First-principles data

Al5As3S3 (Pmm2), O on As's site, site 1c at 0.5 0 0.26
functional: r²SCAN with HSE06 band edges
remark: further charges may be stable
zero-phonon line (ZPL) for hole capture at q = -1: 1.40 eV
reorganization energy for hole capture by the q = -1 defect: 0.88 eV
average vibrational quantum for hole capture by a center of charge -1: 30 meV
Huang–Rhys factor (lower bound) for hole capture in the -1 charge state: 29.8
classical barrier ΔEb for non-radiative hole capture in the -1 charge state: 0.07 eV

GaCsSe3 (P21/c), cesium vacancy defect
functional: r²SCAN+rVV10 with HSE06 band edges
remark: further charges may be stable
no-phonon line energy for electron trapping by the defect in charge state 0: 2.08 eV
relaxation energy for electron capture in charge state 0: 0.62 eV
mean phonon energy ħω for electron capture at q = 0: 18 meV
Huang–Rhys factor (lower bound) for electron capture in the 0 charge state: 34.7
classical nonradiative multiphonon (NMP) barrier for electron capture in charge state 0: 0.86 eV
peak emission energy Eem for electron capture at charge 0 (if radiative): 1.46 eV

fergusonite NbYO4 (C2/c), titanium dopant on a niobium site
functional: r²SCAN with HSE06 band edges
remark: further charges may be stable
no-phonon line energy for electron trapping by the defect in charge state 0: 4.14 eV
relaxation energy for electron capture in charge state 0: 1.17 eV
mean phonon energy ħω for electron capture at q = 0: 53 meV
Huang–Rhys factor (lower bound) for electron capture in the 0 charge state: 22.3
classical nonradiative multiphonon (NMP) barrier for electron capture in charge state 0: 1.88 eV
peak emission energy Eem for electron capture at charge 0 (if radiative): 2.97 eV

KBH4 (P42/nmc), Ba on K's site
functional: r²SCAN with HSE06 band edges
zero-phonon line (ZPL) for hole capture at q = 0: 6.18 eV
reorganization energy for hole capture by the q = 0 defect: 0.44 eV
average vibrational quantum for hole capture by a center of charge 0: 95 meV
Huang–Rhys factor (lower bound) for hole capture in the 0 charge state: 4.6
classical barrier ΔEb for non-radiative hole capture in the 0 charge state: 18.80 eV
PL band maximum ħω_max for radiative capture of a VBM hole in charge state 0: 5.74 eV

MoMg3N4 (Pmn21), molybdenum antisite on the magnesium site, Wyckoff 4b, (x, y, z) = (0.25, 0.33, 0.5)
functional: r²SCAN with HSE06 band edges
zero-phonon line (ZPL) for hole capture at q = +1: 2.17 eV
reorganization energy for hole capture by the q = +1 defect: 0.73 eV
average vibrational quantum for hole capture by a center of charge +1: 58 meV
Huang–Rhys factor (lower bound) for hole capture in the +1 charge state: 12.4
classical barrier ΔEb for non-radiative hole capture in the +1 charge state: 0.71 eV
PL band maximum ħω_max for radiative capture of a VBM hole in charge state +1: 1.44 eV

NdOCl (P4/nmm), interstitial O
functional: r²SCAN with HSE06 band edges
zero-phonon line (ZPL) for hole capture at q = -1: 3.17 eV
reorganization energy for hole capture by the q = -1 defect: 1.92 eV
average vibrational quantum for hole capture by a center of charge -1: 30 meV
Huang–Rhys factor (lower bound) for hole capture in the -1 charge state: 63.4
classical barrier ΔEb for non-radiative hole capture in the -1 charge state: 0.20 eV
PL band maximum ħω_max for radiative capture of a VBM hole in charge state -1: 1.24 eV

monoclinic NbInO4, oxygen self-interstitial
functional: r²SCAN with HSE06 band edges
remark: further charges may be stable
no-phonon line energy for electron trapping by the defect in charge state -1: 2.41 eV
relaxation energy for electron capture in charge state -1: 1.52 eV
mean phonon energy ħω for electron capture at q = -1: 67 meV
Huang–Rhys factor (lower bound) for electron capture in the -1 charge state: 22.7
classical nonradiative multiphonon (NMP) barrier for electron capture in charge state -1: 0.13 eV
peak emission energy Eem for electron capture at charge -1 (if radiative): 0.88 eV

ZnCu2SiTe2S2 (C2), tellurium vacancy defect
functional: r²SCAN with HSE06 band edges
no-phonon line energy for electron trapping by the defect in charge state +2: 1.23 eV
relaxation energy for electron capture in charge state +2: 0.25 eV
mean phonon energy ħω for electron capture at q = +2: 28 meV
Huang–Rhys factor (lower bound) for electron capture in the +2 charge state: 9.0
classical nonradiative multiphonon (NMP) barrier for electron capture in charge state +2: 0.97 eV
peak emission energy Eem for electron capture at charge +2 (if radiative): 0.98 eV

C12H10CdN2O8 (P2/c), N vacancy
functional: r²SCAN+rVV10 with HSE06 band edges
remark: Its formation energy is below zero at every Fermi level, so either the crystal takes up this defect in bulk, or a competing phase that would limit it isn't listed
no-phonon line energy for electron trapping by the defect in charge state +1: 1.91 eV
relaxation energy for electron capture in charge state +1: 0.67 eV
mean phonon energy ħω for electron capture at q = +1: 121 meV
classical nonradiative multiphonon (NMP) barrier for electron capture in charge state +1: 0.58 eV
peak emission energy Eem for electron capture at charge +1 (if radiative): 1.24 eV
photoluminescence linewidth at room temperature for recombination of a conduction-band electron with the defect in charge state +1: 0.67 eV

Bi2Sr2O2Se3 (C2/m), nickel dopant on a bismuth site
functional: r²SCAN with HSE06 band edges
remark: further charges may be stable
zero-phonon line (ZPL) for hole capture at q = -2: 1.33 eV
reorganization energy for hole capture by the q = -2 defect: 0.97 eV
average vibrational quantum for hole capture by a center of charge -2: 23 meV
Huang–Rhys factor (lower bound) for hole capture in the -2 charge state: 41.6
classical barrier ΔEb for non-radiative hole capture in the -2 charge state: 0.03 eV

Al3AgAs2Te2 (P-4m2), arsenic antisite on the tellurium site
functional: r²SCAN+rVV10 with HSE06 band edges
zero-phonon line (ZPL) for hole capture at q = -1: 0.86 eV
reorganization energy for hole capture by the q = -1 defect: 0.17 eV
average vibrational quantum for hole capture by a center of charge -1: 24 meV
classical barrier ΔEb for non-radiative hole capture in the -1 charge state: 0.73 eV
PL band maximum ħω_max for radiative capture of a VBM hole in charge state -1: 0.70 eV
300 K emission peak width (FWHM) for capture of a VBM hole by the -1 charge state: 0.23 eV

1T-SnSe2 (P-3m1), Ga on Sn's site
functional: r²SCAN+rVV10 with HSE06 band edges
no-phonon line energy for electron trapping by the defect in charge state 0: 0.78 eV
relaxation energy for electron capture in charge state 0: 0.35 eV
mean phonon energy ħω for electron capture at q = 0: 17 meV
Huang–Rhys factor (lower bound) for electron capture in the 0 charge state: 20.5
classical nonradiative multiphonon (NMP) barrier for electron capture in charge state 0: 0.13 eV
peak emission energy Eem for electron capture at charge 0 (if radiative): 0.43 eV